Simulation summary

At the DD-PBE0 on HSE06 geometries level, the (Ge_{Si}–Cu_{i}) defect complex in alpha-quartz silicon(IV) oxide [No. 154] (charge +2, spin 1/2, about C1 symmetry, nucleus: O with 2 Si at 1.63 to 1.66 Å, 2.46 Å from the atom with the most spin) shows an isotropic ¹⁷O HFCC of -9.26 MHz, an axial component of the ¹⁷O hyperfine tensor, (A∥ − A_iso)/2 of -2.17 MHz, a ¹⁷O NQCC of -4.92 MHz and a ∫(ρ↑ − ρ↓) dV over the atom's Voronoi cell of 0.008 electrons.
According to HSE06 on r2SCAN geometries, an In atom (bonded to 6 O at 2.07 to 2.49 Å) in In-Ga-Zn oxide (amorphous, 2:1:3 metal atomic ratio) (melt-quench model no. 6, without defects) (remark: such values missed their lab check, which had only other elements; a learned potential made the glass) has a ¹¹⁵In quadrupole coupling C_Q (eQV_zz/h) of -223 MHz.
According to ωB97X-D3(BJ), gaseous Mo((CH3)3CNH)((CH3)3CN)(NH2NH)Cl2 has a permanent dipole moment of 6.78 D.
At the HSE06 on r2SCAN geometries level, an O atom (bonded to 1 In, 1 Ga and 1 Zn; 3.99 Å from the defect) at interstitial H (charge +1; as a hydroxyl; nearest metals Zn at 2.4 Å, In at 2.5 Å, Zn at 2.5 Å, Ga at 2.6 Å and Zn at 2.7 Å) in In-Ga-Zn oxide (amorphous, 3:2:1 metal atomic ratio) (remark: such values missed their lab check; a learned potential made the glass) shows a ¹⁷O quadrupole coupling C_Q (eQV_zz/h) of 5.66 MHz.
At the DD-PBE0 on HSE06 geometries level, Zn on Al's site next to a vacancy of Al in wurtzite AlN [P63mc] (charge -1, spin 3/2, about Cs symmetry, nucleus: Al with 4 N at 1.87 to 1.89 Å, 3.75 Å from the atom with the most spin, mean of 2 alike) shows an e²qQ/h of ²⁷Al of -3.18 MHz and a ∫(ρ↑ − ρ↓) dV over the atom's Voronoi cell of 0.000 electrons.
According to GGA-PBEsol, BP [F-43m] (in shear on (111) along [11-2], other stresses relaxed) (remark: not checked against measurements; another distortion may set in much earlier) has a critical engineering shear strain at the stress peak of 49 %.
According to DFT-LDA, wurtzite-structure GaN containing 8.33 at.% lithium and 16.7 at.% titanium relative to total cations (zero stress, one Ga36Ti8Li4N48 special quasirandom structure (SQS)) (remark: not checked against measurements) has a clamped static relative permittivity perpendicular to the c axis of 11.40 and a static dielectric constant parallel to c at constant strain, ε_∥^S of 12.95.
At the CCSD(T)//ωB97X-D3(BJ) level, the gas-phase ion-pair formation e⁻ + ScCl2(OiPr) → ScCl(OiPr)⁺ + Cl⁻ + e⁻ (remark: not checked against measurements) shows a reaction threshold energy from thermochemistry at 0 K of 8.04 eV.
At the optB88-vdW//rev-vdW-DF2 level, CH3NCH2* → CH3NCH* + H* on the Al-terminated NiAl(100) surface (remark: not checked against measurements) shows a reaction energy E_rxn, non-interacting separate adsorbates of -0.35 eV.
According to harmonic transition-state theory on RPBE//rev-vdW-DF2, scission of surface-bound WO(C2H5)F3 into surface-bound WOF3 and C2H5 on W(110) has a log10 k_fwd (s⁻¹) at 200 °C of 6.7, a log10 k_fwd (s⁻¹) at 300 °C of 7.9, a log10 k_fwd (s⁻¹) at 400 °C of 8.7 and a lg(k_rev/s⁻¹) at 300 °C, site-normalised, unit coverages of -2.4.
According to rev-vdW-DF2, solid Ga2(tBu)4(CH5N2)2 (CH5N2 has SMILES C[N-]N) (hypothetical molecular crystal built by substitution in the Al analogue's structure, P21/c, 2 f.u. in the primitive cell, crystallographic disorder replaced by an ordered arrangement) has a dens. of 1.290 g/cm^3, a lattice constant along the unique axis of 11.961 Å and a lowest optical phonon frequency ω_opt(Γ) of 25 cm-1.
At the r2SCAN-D4/SMD//B3LYP-D4 with no outer waters level, the aqueous conversion of [Sr(C2O4)(OH)(H2O)5]⁻ (distorted dodecahedral, singlet, ligand bound by 2 carboxyl O) to [Sr(C2O4)(OH)(H2O)4]⁻ (capped trigonal prismatic, singlet, ligand bound by 2 carboxyl O) (balanced by liquid water; ligand, in any protonation state: oxalate) (remark: not checked against measurements) shows a standard-state Gibbs free energy change (25 °C) of 1.9 kJ mol⁻¹.
According to RPBE on r2SCAN geometries, the recoil ejection of SiF from the surface of Si(100)-(2×1), with one F on each dimer atom (kick 50° from the outward normal at a random open azimuth to the group SiF as a whole, which has 3 Si-Si bonds to the surface and whose Si lies 1.51 Å below the highest atom, 1.18 nm² cell at 0 K) (remark: the same calculation in r2SCAN missed its lab check on differences between elements' cohesive energies) has an unrelaxed removal energy of neutral SiF (all atoms fixed) of 5.46 eV.
According to r2SCAN meta-GGA, Mo at the Σ5 (210)[001] symmetric tilt grain boundary in fcc Ir (substituting for Ir 2.8 Å from the boundary plane, one solute atom per 0.83 nm²) (remark: this method missed its lab check) has a segregation energy relative to a substitutional site in bulk Ir (negative = favorable segregation) of -0.09 eV.
At the r2SCAN meta-GGA level, an additional S atom in a-Ta4N5 (in one cell, at the highest saddle of the easiest endless path, with nearby atoms N 1.96, Ta 2.40, Ta 2.46, Ta 2.47, Ta 2.76 Å away) (remark: a learned potential made the glass) shows a S Bader charge of -0.59 e, a rough estimate of the partial volume of sulfur of 10.6 Å3 and a maximum atomic displacement in the host (occurring for N) of 0.67 Å.
At the r2SCAN+rVV10 level, the band of the N-H stretch of hydrogen-bonded NH2 bonded to Hf and Si (the higher in wavenumber of 2 such; one mode per cell) at the reacting site after the step N-HfCl(NH2)2* + NH3 → N-Hf(NH2)3* + HCl (earlier: HfCl4 binds at N-H and loses Cl as HCl, then NH3 replaces the grafted group's Cl with NH2, releasing HCl (twice)) on β-Si3N4(0001) with 6.0 NH2 and 6.0 NH per nm² (1.5 nm² cell) (remark: not checked against measurements; the product may have lower forms) shows an infrared intensity per cell for polarization perpendicular to the surface of 14 km/mol.
According to HSE06+D3(BJ), S replacing O near the interface of amorphous HfO2 on a single MoS2 layer (within a-HfO2, 1.4 Å beyond interface 2, first shell of 3 Hf) (remark: one site in one model) has a net spin moment, q = 0 of 0.00 μ_B, a minimum bond length at the S atom (S–Hf bond), charge state 0 of 2.588 Å and an IAO charge of the S atom, charge state 0 of -0.69 e.
According to HSE06 hybrid DFT, Hg on Sn's site in rutile SnO2 [P42/mnm] (charge +1, spin 1/2, about C2h symmetry, nucleus: Sn with 6 O at 2.04 to 2.13 Å, 3.88 Å from the atom with the most spin, mean of 2 alike) has a ∫(ρ↑ − ρ↓) dV over the atom's Voronoi cell of 0.000 electrons, a PAW-sphere s spin population of the atom of -0.001 electrons and an integrated d spin density inside the atomic PAW sphere of 0.001 electrons.
At the RPBE//rev-vdW-DF2 level, an adlayer of NO on Al/Cu-terminated θ-CuAl2(101) (1.41 nm² cell) (remark: not checked against measurements; the surface itself rearranges) shows an average adsorption energy per adsorbate at a coverage of 4.3 nm⁻² (negative if bound) of -2.01 eV and an average adsorption energy per adsorbate at a coverage of 5.7 nm⁻² (negative if bound) of -1.89 eV.
At the HSE06+D3(BJ) level, interstitial H near the interface of amorphous SiO2 on monolayer MoS2 (0.4 Å into the monolayer MoS2 from interface 2, bonded to 1 O at charge +1, bonded to 1 S at charge -1) (remark: one site in one model; this method missed its lab check) shows a Fermi-contact term A_iso for Mo-95, atom of highest spin density, q = 0 of 43.3 MHz.
According to r2SCAN+rVV10, the etch step (*Ge)SiH2(OH) + HF(g) → *GeH + SiH2F(OH)(g) (HF breaking the last Si-Ge back bond) on Ge(111) surface with each topmost Ge atom bonded to one H atom (1.25 nm² surface cell) (remark: its k-points omit Γ, so the gap may be too wide) has an E_LUMO − E_vac of the slab (after the step, any gaseous product desorbed) of -3.20 eV.
At the RPBE on r2SCAN geometries level, Sn diffusing interstitially in Nb4N3 [No. 139] (remark: not checked against measurements) shows an activation energy for migration within the (001) plane of 2.65 eV, an upper bound on the barrier to 3D long-range migration, E_m of 3.53 eV and a solution energy at the highest saddle point, relative to bulk Sn of 9.94 eV.
At the binary-encounter-Bethe (BEB) theory on G0W0 levels//ωB97X-D3(BJ) level, gaseous BMe2Ph (name: dimethyl(phenyl)borane) (remark: not checked against measurements) shows a total electron ionization cross section at 10 eV of 0.256 Å², a total electron ionization cross section at 12 eV of 1.14 Å², a total electron ionization cross section at 15 eV of 3.49 Å², a total electron ionization cross section at 20 eV of 8.62 Å², a total electron ionization cross section at 30 eV of 16.0 Å² and a total electron ionization cross section at 50 eV of 21.7 Å².
According to HSE06 on r2SCAN+rVV10 geometries, a GaSe multilayer of 4 layers with stacking sequence AbbA, CaaC, AccA, CaaC (stacking listed bottom to top, anions in uppercase) (remark: not checked against measurements) has a ΔV (electrostatic potential averaged over atomic sites, layer 2 − layer 1, counted from the bottom) of 24.1 mV, a ΔV (electrostatic potential averaged over atomic sites, layer 3 − layer 2, counted from the bottom) of 0.2 mV and a ΔV (electrostatic potential averaged over atomic sites, layer 4 − layer 3, counted from the bottom) of -8.8 mV.
At the BEEF-vdW on rev-vdW-DF2 geometries level, an ordered monolayer of the sulfonic acid C4H10O3S (R-SO3H → RSO3* + H*, R = butyl, H* on a surface anion) on bare monoclinic ZrO2(001) (remark: this kind of calculation missed its lab check; at one density or more, includes a rearrangement of the surface) shows a coverage Γ with the lowest energy per adsorbed molecule (2.48 or 3.73) of 2.48 molecules/nm².
At the ωB97X-D3(BJ) level, the reactant complex of the gas-phase addition Mo((CH3)3CN)2Cl2 + NH3 → Mo((CH3)3CNH)((CH3)3CN)(NH2)Cl2 (spin multiplicity 1) shows a H–N distance (bond broken in the reaction) of 1.02 Å, a H–N Mayer BO (bond cleaved in the reaction) of 0.96, a d(Mo–N) for the bond formed by the reaction of 2.33 Å, a Mayer bond order (MBO) of the Mo–N bond created during the reaction of 0.41, a d(H–N) for the bond formed by the reaction of 3.21 Å and a Mayer bond order (MBO) of the H–N bond created during the reaction of 0.00.
According to LAK on r2SCAN geometries, α-Ga2O3 (R-3c) containing 1.3×10²¹ cm⁻³ substitutional H on O sites (2.08% site fraction) (periodic neutral impurities, r2SCAN lattice of the undoped host, spin-orbit coupling neglected) (remark: not checked against measurements) has a VBM shift upon doping, with host-core alignment of -0.040 eV, an unfolded spectral weight of the valence band maximum of 93 %, a proportion of the VBM wavefunction residing on H of 0.1 %, a dopant-induced CB edge shift (host-core reference) of 0.138 eV, an unfolded spectral weight of the conduction band minimum of 95 % and a CBM weight on H of 1.3 %.
At the RPBE ΔSCF on r2SCAN+rVV10 geometries level, a surface Ni atom (bonded to H and 9 Ni; level with the adsorbate-free surface's top heavy atom; one of 4 alike) beside the adsorbed product of the step H2 → H* + H* (H2 dissociates at a bond to H) on bare Ni(111) (coverage 1.20 per nm²) (remark: its calibration, in a metal, may not carry over; the product may have lower forms; about the mean of a spin-split line) shows an E_B(Ni 2p3/2) (E_F = 0, calibrated to one experimental line) of 851.87 eV.
At the HSE06 + transition-state theory with r2SCAN prefactors level, the V_O+H complex in a-InSnO with In:Sn = 5:1 (site-averaged value) (remark: a learned potential made the glass; not checked against measurements; in r2SCAN it would probably ionise first at most sites) shows a log10 rate constant (s⁻¹) at 100 °C for M–H → M′–H transfer over the lowest barrier, q = +1 of -9.2, a log10 rate constant (s⁻¹) at 250 °C for M–H → M′–H transfer over the lowest barrier, q = +1 of -2.8 and a log10 rate constant (s⁻¹) at 400 °C for M–H → M′–H transfer over the lowest barrier, q = +1 of 0.8.
According to harmonic transition-state theory on RPBE//rev-vdW-DF2, the fragmentation of surface-bound Ni(PF3)4 into surface-bound Ni(PF3)3 and PF3 on NiSi(111) with Ni/Si termination and a pre-existing Si adlayer of 2.6 atoms nm⁻² (surface cell area 1.54 nm²) (remark: may be too fast, as any rise to the separated fragments isn't counted; the reactant is unbound in this method, so this means little) has a log10 k_fwd (s⁻¹) at 200 °C of -1.0, a log10 k_fwd (s⁻¹) at 300 °C of 1.4 and a log10 k_fwd (s⁻¹) at 400 °C of 3.2.
At the rev-vdW-DF2 level, atomic oxygen adsorbed on rhodium (211) with carbon preadsorbed at 7.5 atoms/nm² (surface cell area 1.07 nm²) (remark: this method missed its lab check on clean surfaces; the surface itself rearranges; the search may have missed a lower arrangement of the layer; may include a further rebuilding of the surface) shows a ΔE_form (ref. H2O(g) and H2(g)) of 0.48 eV and a ΔΔE_ads vs. clean surface (positive = weaker binding) of 0.39 eV.
According to HSE06 (relaxed in HSE06), N_O in a-InGaZnO4 (O site with Ga, Zn, Ga, In neighbours at 1.92, 2.00, 2.11, 2.25 Å in the undoped host) (remark: a learned potential made the glass; not checked against measurements, and a related check on crystals missed; one site in one model; includes a lasting rearrangement of the glass) has a ΔE for filling V_O with ½N2 (q = 0 → -1, E_F = E_CBM, negative if favorable) of -0.63 eV and a ΔE for filling V_O with ½N2 (q = +2 → -1, E_F = E_CBM, negative if favorable) of -0.32 eV.